Computed values

| compound | symmetry | method | n(Bi 6s) per atom summed over filled states | occupied Bi 6s band center relative to the Fermi level [eV] | n(Bi 6p) per atom summed over filled states | occupied Bi 6p band center relative to the Fermi level [eV] |
|---|---|---|---|---|---|---|
| La12Co6Bi | Im-3 | r2SCAN | 1.7 | -10.85 | 3.7 | -2.47 |